Simulation summary

compound; system; functional; remark; Gibbs energy change under standard-state conditions at 25 °C [kJ/mol]
aqueous conversion of [Ni(C6H15NO3)(H2O)2]²⁺ (octahedral, triplet, ligand bound by 3 alcohol OH and 1 amine N, protonated at coordinated alcohol O ×3) to [Ni(C6H15NO3)(H2O)4]²⁺ (octahedral, triplet, ligand bound by 1 alcohol OH and 1 amine N, protonated at alcohol O ×2 and coordinated alcohol O); "balanced by liquid water; ligand, in any protonation state: triethanolamine"; LC-ωPBE-D3(BJ)/SMD//B3LYP-D4 with no outer waters; not checked against measurements; 44.2
aqueous conversion of [CoCl3(H2O)3]⁻ (distorted octahedral, quartet) to [CoCl3(H2O)]⁻ (tetrahedral, quartet); any H2O consumed or released counted as liquid water; r2SCAN-D4/SMD//B3LYP-D4 with no outer waters; not checked against measurements; -27.9
aqueous conversion of [Co(C4H4O4)(H2O)5] (octahedral, quartet, ligand bound by 1 carboxyl O) to [Co(C4H4O4)(H2O)4] (octahedral, quartet, ligand bound by 2 carboxyl O); "balanced by liquid water; ligand, in any protonation state: succinate"; r2SCAN-D4/SMD//B3LYP-D4 with no outer waters; not checked against measurements; 9.9
aqueous conversion of [RuF4(OH)(H2O)]⁻ (octahedral, triplet) to [RuF4(OH)(H2O)]⁻ (octahedral, singlet); -; LC-ωPBE-D3(BJ)/SMD//B3LYP-D4 with no outer waters; not checked against measurements; 87.0
aqueous conversion of [TiO(C2H5NO2)(H2O)4]²⁺ (distorted octahedral, singlet, ligand bound by 1 carboxyl O, protonated at amine N) to [Ti(C2H5NO2)(OH)2(H2O)3]²⁺ (octahedral, singlet, ligand bound by 1 carboxyl O, protonated at amine N); "balanced by liquid water; ligand, in any protonation state: glycinate"; LC-ωPBE-D3(BJ)/SMD//B3LYP-D4 with no outer waters; not checked against measurements; -0.9
aqueous conversion of [WO2Cl2(OH)(H2O)]⁻ (distorted octahedral, singlet) to [WO2Cl2(OH)]⁻ (square pyramidal, singlet); any H2O consumed or released counted as liquid water; LC-ωPBE-D3(BJ)/SMD//B3LYP-D4 with no outer waters; not checked against measurements; 5.3
the aqueous conversion of [MoCl(OH)4(H2O)]⁻ (distorted octahedral, triplet) to [MoCl(OH)4]⁻ (trigonal bipyramidal, triplet); balanced by liquid water; LC-ωPBE-D3(BJ)/SMD//B3LYP-D4 with no outer waters; not checked against measurements; -13.7
aqueous conversion of [Hg(C2H7NO)(H2O)3]²⁺ (roughly trigonal bipyramidal, singlet, ligand bound by 1 alcohol OH and 1 amine N, protonated at coordinated alcohol O) to [Hg(C2H7NO)(H2O)4]²⁺ (square pyramidal, singlet, ligand bound by 1 amine N, protonated at alcohol O); "balanced by liquid water; ligand, in any protonation state: ethanolamine"; r2SCAN-D4/SMD//B3LYP-D4 with no outer waters; not checked against measurements; 6.5
aqueous conversion of [SiF2(OH)2] (tetrahedral, singlet) to [SiF2(OH)2(H2O)] (trigonal bipyramidal, singlet); any H2O consumed or released counted as liquid water; ωB97M-V/SMD//B3LYP-D4 with no outer waters; not checked against measurements; 25.0
the aqueous conversion of [In(NO3)(OH)(H2O)4]⁺ (octahedral, singlet, ligand bound by 1 O) to [In(NO3)(OH)(H2O)5]⁺ (pentagonal bipyramidal, singlet, ligand bound by 1 O); "balanced by liquid water; ligand, in any protonation state: nitrate"; PBE0-D3(BJ)/SMD//B3LYP-D4 with no outer waters; not checked against measurements; 24.7
the aqueous conversion of [ZrF(OH)3(H2O)2] (distorted octahedral, singlet) to [ZrF(OH)3(H2O)] (trigonal bipyramidal, singlet); balanced by liquid water; r2SCAN-D4/SMD//B3LYP-D4 with no outer waters; not checked against measurements; 16.3
the aqueous conversion of [Cu(CHO2)(H2O)2] (distorted T-shaped, singlet, ligand bound by 1 carboxyl O) to [Cu(CHO2)(H2O)] (linear, singlet, ligand bound by 1 carboxyl O); "balanced by liquid water; ligand, in any protonation state: formate"; LC-ωPBE-D3(BJ)/SMD//B3LYP-D4 with no outer waters; not checked against measurements; -10.8